With r²SCAN, we obtain for Cs2Ca2AsSb [P4mm] (at the lattice parameters of Cs2Sr2AsSb) a hole mass (harmonic mean over directions) of 2.329 m_e.
With r2SCAN+D3(BJ)-ATM+SOC, we obtain for Cs3K3H4F2 [C2] a hole mass (harmonic mean over directions) of 1.281 m_e.
Calculations on InGa6Sb7 [R3] with r²SCAN yield a hole mass (harmonic mean over directions) of 0.049 m_e.
Calculations on CsRbNaYCl6 [F-43m] with LDA (remark: doubtful) yield a hole mass (harmonic mean over directions) of 1.679 m_e.
Calculations on dolomite CaMgC2O6 with r2SCAN+D3(BJ) (remark: doubtful) yield a hole mass (harmonic mean over directions) of 4.055 m_e.
Calculations on AgSc4AlSe8 [P-42m] (uniaxially strained by -1.2% along [100]) with PBEsol yield a hole mass (harmonic mean over directions) of 0.968 m_e, an energy relative to the unstrained cell of 0.173 meV/atom and a uniaxial stress, positive in tension of -0.157 GPa.
Calculations on CaGaAsO [P63mc] (shear strain of +2.25% between the [0001] and [1-100] directions) with r2SCAN+D4 yield a hole mass (harmonic mean over directions) of 0.237 m_e, an energy relative to the unstrained cell of 1.038 meV/atom and a shear stress of 0.781 GPa.
With r²SCAN, we obtain for CuHgAlTe3 [Cm] a hole mass (harmonic mean over directions) of 0.190 m_e, a shear modulus (Hill average) of 21.44 GPa, a Young's modulus (Hill average) of 56.18 GPa, a Poisson's ratio (Hill average) of 0.310 and a longitudinal speed of sound in a polycrystal of 3.533 km/s.